With r2SCAN, we obtain for carbon interstitial near the heterointerface of an amorphous Al2O3 film on amorphous InGa3Zn2O8 (0.8 Å into the amorphous InGa3Zn2O8 from interface 2, bonded to 1 Ga + 2 O at charge +2, bonded to 1 Ga + 1 In + 1 O at charge 0) (remark: one site in one model; includes a wider rearrangement of the stack; the same calculation in HSE06 missed its lab check) a U_eff = E(q+1) + E(q−1) − 2E(q) at q = +1 of -1.01 eV.
With CCSD(T)//ωB97X-D3(BJ), we obtain for gas-phase ligand exchange between SiH2ClCH3 and BH3 to form SiH3Cl and BH2CH3 (remark: not checked against measurements) a ΔH‡(298 K) relative to separated reactants on the singlet surface of 61.7 kJ/mol.
With HSE06 on r²SCAN geometries, we obtain for an In atom (bonded to 6 O; 3.99 Å from the defect) at an O vacancy holding one H (charge +1; as H on metal; the missing O was bonded to 1 In and 2 Ga; nearest metals Ga at 1.6 Å, Ga at 2.0 Å, In at 2.5 Å, Ga at 3.3 Å and Ga at 3.6 Å) in amorphous indium-gallium oxide (1:5 In:Ga) (remark: such values missed their lab check, which had only other elements; a learned potential made the glass; the sign means little, as η is near 1) a ¹¹⁵In NMR quadrupolar coupling parameter C_Q of 196 MHz.
With rev-vdW-DF2 on r²SCAN+rVV10 geometries, we obtain for the reaction Sr-O + NH3 → Sr-NH2 + H-O of one molecule with one Sr-O bond in vitreous SrTiO3 (at one 2.79 Å bond picked as typical, with the attacked Sr bonded to 8 O, and the leaving O to 3 Ti and 2 Sr at angles of 75°, 83°, 88° and 161° to the bond) (remark: barely checked against measurements; a learned potential made the glass; other bonds change too; probably about 0.2 eV too low, to judge by coupled cluster on molecules; the search is unsure in glasses with a metal; the attacked bond doesn't fully break) a transition state energy ETS (referenced to the free gas and pristine glass) of 1.78 eV and a reaction barrier measured from the molecule's most stable state beside the bond of 0.59 eV.
With RPBE on rescaled rev-vdW-DF2 geometries, we obtain for one Sb atom replacing an Si atom in the topmost plane of the C54-TiSi2(131) surface terminated by both Si and Ti (unit cell with a < b < c) (remark: the same calculation in rev-vdW-DF2 missed its lab check on pure metals) an E_form(Sb_Si) with respect to SbH3(g) − 3/2 H2(g) and solid Si of -1.43 eV and an energy of the impurity at this site relative to the same kind of site 4.6 Å deep (negative means more stable here) of -1.55 eV.
With rev-vdW-DF2//r²SCAN+rVV10, we obtain for the reaction MeOH → OMe* + H* (dissociative adsorption) on AlN(10-10) surface without adsorbates (0.93 nm² surface cell) (remark: r2SCAN+rVV10 missed its lab check on barriers) an Ea from the adsorbed state of 0.06 eV, an apparent activation energy (TS relative to the separated reactants) of -1.41 eV and a reverse activation barrier Ea(rev) of 1.49 eV.
Calculations on gas-phase ligand exchange between SnH3(CH3) and BH3 to form SnH4 and BH2CH3 with ωB97M-V//ωB97X-D3(BJ) yield an Eckart tunnelling factor κ at 100 °C for the highest TS of 1.1, an Eckart tunnelling factor κ at 200 °C for the highest TS of 1, an Eckart tunnelling factor κ at 300 °C for the highest TS of 1 and an Eckart tunnelling factor κ at 400 °C for the highest TS of 1.
With HISS, we obtain for fluorine incorporated in place of oxygen in an amorphous oxide of In, Ga and Zn in the atomic ratio 2:1:2 (original O-site coordination: 1 Ga + 2 In at 1.90, 2.04 and 2.11 Å, respectively) (remark: a learned potential made the glass; not checked against measurements; one site in one model) an O vacancy filling energy relative to ½F2 (q = 0 empty, q = +1 filled, EF at the CBM, negative if exothermic) of -4.52 eV and an O vacancy filling energy relative to ½F2 (q = +2 empty, q = +1 filled, EF at the CBM, negative if exothermic) of -4.72 eV.
Calculations on an O atom (in C4H13HfN2O; bonded to H and Hf, and to Hf of the surface) of the adsorbed product of the step O-Hf(NMe2)3* + H2O → O-Hf(NMe2)2(OH)* + HNMe2 (earlier: Hf(NMe2)4 binds at O-H and loses NMe2 as HNMe2) on hydroxylated m-HfO2(001) at a bridging OH coverage of 7.6 nm⁻² (at a coverage of 0.95/nm²) with HSE06 ΔSCF on r²SCAN+rVV10 geometries (remark: its lab check passed, but had no case like this; the product may have lower forms) yield an EB(O 1s) (adsorbate-free surface E_vac = 0, calibrated to one experimental line) of 536.94 eV and an O 1s core-level shift with respect to the substrate line of 1.63 eV.
With ωB97M-V/SMD//B3LYP-D4, we obtain for the first intermediate in the aqueous cleavage of the Si-Si bond of Si(OH)3-SiH2F (a cluster model of silicon) by water (3 further explicit waters, in pure water, associative path; at this point: adduct) a Wiberg bond index (WBI) for the Si-Si bond to the departing group of 0.85, an IAO partial charge of the central Si of 1.52 e and a q_IAO(leaving Si) of 0.77 e.
With ωB97M-V/SMD//B3LYP-D4, we obtain for Ge-Ge bond cleavage in GeH2(GeH3)-GeH3 (a cluster model of germanium) by OH⁻ in aqueous solution (4 extra explicit H2O, [etchant] = 1 M, direct route, no adduct) (remark: this method missed its lab check; the change with temperature is unreliable; ωB97M-V's barriers for Ge and SiGe are far above those from measured etch rates) a free energy of activation ΔG_act (80 °C, max. rise from reactants or any prior minimum) of 118.7 kJ/mol and a log10 of the Eyring rate constant per bond (s⁻¹) at 80 °C and 1 M etchant of -4.7.
Calculations on polar orthorhombic (Pca21) Hf0.5Zr0.5O2 with Be on 3.12% of the cation sites and compensating vacancies on 1.56% of the O sites ((111) film at 0% biaxial strain, one quasi-random Zr16Hf15BeO63 cell) with r²SCAN+rVV10 yield a mean polar off-site displacement of the anion sublattice from fluorite of 0.234 Å.
Calculations on the elementary step *NiN → *Ni + *N on the Al-terminated (10-11) surface of Ni2Al3 with optB88-vdW//rev-vdW-DF2 (remark: this method puts whole depositions too far uphill) yield an energy of reaction with all species adsorbed separately of -1.73 eV.
With HSE06 on r²SCAN geometries, we obtain for a Zn atom (bonded to 4 O; 2.68 Å from the defect) at an O vacancy holding two H (charge 0; as two H on metals; the missing O was bonded to 4 Zn; nearest metals Zn at 1.9 Å, Zn at 1.9 Å, Zn at 2.3 Å, Zn at 2.4 Å and Zn at 3.1 Å) in amorphous indium-zinc oxide (1:5 In:Zn) (remark: such values missed their lab check; a learned potential made the glass) a ⁶⁷Zn C_Q of 27.2 MHz.
Calculations on In solute in TaC (Fm-3m, cubic) (chemical potentials bounded by the elemental phases or spontaneous vacancy formation, competing compounds not considered) with optB86b-vdW on r²SCAN geometries (remark: not checked against measurements) yield an equilibrium activation energy for diffusion by the interstitial mechanism, relative to its most stable site (Ta-rich limit) of 11.60 eV and an equilibrium activation energy for diffusion by the interstitial mechanism, relative to its most stable site (C-rich limit) of 12.19 eV.
With r²SCAN on r²SCAN+rVV10 geometries, we obtain for intact adsorbed SiMe2(NMe2)2 on fluorinated wurtzite ZnO(10-10), with 11.9 F per nm² (coverage 0.75 per nm²) (remark: the surface is metastable, as it has a lower form; a bond of the surface opens) a change in vacuum level on adsorption (after minus before) of -1.72 eV.
With HSE06, we obtain for the complex formed by a hafnium substitutional on silicon and a zirconium substitutional on silicon (HfSi–ZrSi) in alpha-quartz SiO2 (charge +1, spin 1/2, about C1 symmetry, nucleus: O with 1 Si at 1.62 Å and 1 Zr at 1.93 Å, 2.48 Å from the atom with the most spin) an a_iso(¹⁷O) of -18.9 MHz, an anisotropic ¹⁷O hyperfine coupling constant b (A∥ = a + 2b) of -11.4 MHz, an e²qQ/h for ¹⁷O of -2.63 MHz, an EFG asymmetry parameter η of 0.10, a net spin within the atom's Voronoi cell of 0.063 electrons and a l = 0 projected spin population in the atom's PAW sphere of 0.003 electrons.
With rev-vdW-DF2, we obtain for the reaction CH3CH(CH2)OH* → CH3C(CH2)OH* + H* on Pt(111) a dTS(C-H), breaking bond of 1.57 Å, a magnitude of the TS imaginary frequency with the slab atoms held fixed of 559 cm-1, a net atomic Bader charges summed over the adsorbate in the transition state of 0.30 e and a ΔZPE‡ (forward) of -0.19 eV.
Calculations on the reaction Ti(CH3)Cl3* + SiCl3* → Ti(CH3)Cl2* + SiCl4* on Si/Ti-terminated Ti5Si3(0001) with rev-vdW-DF2 (remark: this method puts whole depositions too far uphill; the program warned about an electronic state) yield an energy of reaction with all species adsorbed separately of 0.55 eV.
Calculations on an ordered monolayer of the amine C6H7N (R-NH2 → RNH2*, R = phenyl) on W(110) (clean surface) (3.54 × 10¹⁴ molecules/cm², 1 per cell) with BEEF-vdW on rev-vdW-DF2 geometries (remark: this kind of calculation missed its lab check; such changes were mostly too negative; a ring has leant over, and binds through its carbons) yield a coating-induced work function change of -1.83 eV.
Calculations on the reaction SiH2(g) + CH3* → CH2(SiH3)* (insertion in a surface bond) at a surface Si atom on otherwise H-covered 4H-SiC(11-20) (a neighbouring C bears H, 1.07 nm² cell) with HSE06-D3(BJ)//r²SCAN+rVV10 (remark: not checked against measurements) yield a reactant adsorption energy (negative if bound) of -0.53 eV and a final-state energy referenced to the separated reactants of -2.75 eV.
Calculations on the gas-phase protolysis Ni(CH2CHCH2)Cp + (CH3)3CNH2 → Ni((CH3)3CNH)Cp + CH3CHCH2 with ωB97M-V//ωB97X-D3(BJ) yield an Eckart transmission coefficient κ at 100 °C (highest TS, triplet pathway) of 4.7, an Eckart transmission coefficient κ at 200 °C (highest TS, triplet pathway) of 2.5, an Eckart transmission coefficient κ at 300 °C (highest TS, triplet pathway) of 1.8 and an Eckart transmission coefficient κ at 400 °C (highest TS, triplet pathway) of 1.5.
With rev-vdW-DF2, we obtain for CH2/RuAl(110) with mixed Al/Ru termination a Bader net charge Q_ads of -0.63 e, a work function change upon adsorption at one adsorbate per 1.01 nm² of -0.11 eV and a top harmonic vibrational frequency of the adsorbed species of 2920 cm-1.
Calculations on a Mo atom (in Cl3Mo; bonded to 3 Cl, and to 4 Cu of the surface) of the adsorbed product of the step MoCl4* → MoCl3* + Cl* (earlier: MoCl5 dissociates at its bond to Cl) on adsorbate-free Cu (111) facet (at a coverage of 1.14/nm²) with RPBE ΔSCF on r²SCAN+rVV10 geometries (remark: not checked against measurements; the product may have lower forms; about the mean of a spin-split line; less sure for a transition metal in a compound) yield a vacuum-referenced Mo 3d5/2 binding-energy shift from Mo bonded to 6 C in gas-phase molybdenum hexacarbonyl (using the adsorbate-free surface's work function) of -2.11 eV.
Calculations on a lattice As atom given an initial recoil energy in AlAs (F-43m, cubic) (PKA bonded to 4 Al, 144-atom supercell, T = 0 K, recoil about 3° off [111] and 68° from the direction to a bonded neighbor, impact parameter 2.1 Å with the Al atom 4.2 Å ahead, single trajectory at a PKA energy of 14.3 eV) with RPBE on r²SCAN geometries (remark: not checked against measurements) yield a stored defect energy after relaxation of 4.58 eV.
Calculations on SiCl adsorbed on a silicon-terminated Mo3Si(110) slab precovered with 4.4 chlorine atoms per nm² (surface cell area 1.35 nm²) with rev-vdW-DF2 yield a shortest adsorbate-surface Si-Si bond length of 2.48 Å, a d_min(Si–Mo), adsorbate Si to surface Mo of 2.50 Å and a Si-Cl bond length of the adsorbed species of 2.06 Å.
Calculations on the reaction HfCp(NH)Cl3* → HfCp(NH)Cl2* + Cl* on Hf/N-terminated HfN(100) with rev-vdW-DF2 (remark: this method puts whole depositions too far uphill) yield an energy of reaction with all species adsorbed separately of 0.04 eV.
With RPBE on rescaled r²SCAN geometries, we obtain for B migration by the interstitial mechanism in MoN (Pnma) (at rest B takes a site of N and pushes that atom out) (remark: not checked against measurements) an energy barrier to diffusion parallel to the (100) plane uncorrected for zero-point vibrations of 1.31 eV and a diffusion barrier in the (100) plane with r2SCAN zero-point correction of 1.30 eV.
With ωB97M-V/SMD//B3LYP-D4 with no outer waters, we obtain for [Hg(C3H2O4)2(H2O)]²⁻(aq) (distorted seesaw, singlet, ligand bound by 3 carboxyl O; ligand, in any protonation state: malonate) a minimum Wiberg bond order between Hg and a carboxyl O of the ligand of 0.09, a WBI_max for Hg–O(carboxyl) of 0.32 and a WBI(Hg–OH₂) of 0.05.
Calculations on O_i near the SiO2/4H-SiC(0001) and (000-1) interfaces (structure model 3) (depth 1.0 Å in the amorphous SiO2 from interface 1 with the Si-face (0001) 4H-SiC, bonds to 2 Si when charged 0, to 2 Si when charged -2) with HSE06 (remark: one site in one model; a metastable level; its rebonding leaves an atom further out short of a bond; the defect moves or rebonds away from this site; this method missed its lab check; includes rebonding) yield an ε_vert(-1 → -2) − E_VBM of 4H-SiC of 3.58 eV, a lattice relaxation energy following the vertical -1 → -2 transition of 0.58 eV and an offset ΔQ of the potential energy minima in the configuration coordinate diagram, -1/-2 of 2.9 amu^½ Å.
With LAK on r²SCAN geometries, we obtain for an O atom (bonded to 4 In; 2.92 Å from the defect) at an O vacancy holding one H (charge +1; as H on metal; the missing O was bonded to 3 In; nearest metals In at 2.1 Å, In at 2.3 Å, In at 2.4 Å, Zn at 3.1 Å and In at 3.8 Å) in amorphous indium-zinc oxide (5:1 In:Zn) (remark: such values missed their lab check; a learned potential made the glass) a ¹⁷O C_Q of 1.29 MHz.
Calculations on the SiH3Cl* → SiH3* + Cl* step on Si-terminated t-WSi2(112) at a CH3 precoverage of 4.8 nm⁻² (surface cell area 1.24 nm²) with harmonic transition-state theory on rev-vdW-DF2 (remark: this method missed its lab check on clean surfaces' barriers; the barrier may be too high, as the path starts above the reactants' lowest state; the surface itself rearranges; the layer rearranges into a higher form than its reference, and a lower one may exist; DFT didn't follow the whole path) yield a log₁₀ of the forward rate constant kf (s⁻¹) at 200 °C of -4.7, a log₁₀ of the forward rate constant kf (s⁻¹) at 300 °C of -1.9, a log₁₀ of the forward rate constant kf (s⁻¹) at 400 °C of 0.1, a common logarithm of the rate constant of the back reaction in s⁻¹ per site, at 300 °C and unit coverages of 2.5 and a log10 γ (reaction probability per gas-phase collision with the surface, no blocking by the layer, 300 °C) of -15.6.